Calculated properties

compound, space group, case, theory, result
trigonal Mg2CdZn3Te6, "P3m1, #156", -, DFT (LDA), hole effective mass (harmonic mean over directions) 0.293 m₀
orthorhombic Y2Pt2Cu, "Immm, #71", -, BEEF-vdW, formation energy per atom -0.95 eV per atom
monoclinic VBiO4, C2/c, -, DFT-HSE06, theoretical energy band gap 3.41 eV
tetragonal ordered Mg0.25Cd0.25Zn0.5S, "P-42m, #111", +1% biaxial strain parallel to (001), DFT-r2SCAN, E_strain 0.940 meV/atom; half-trace of the in-plane stress tensor (compression negative) 0.686 GPa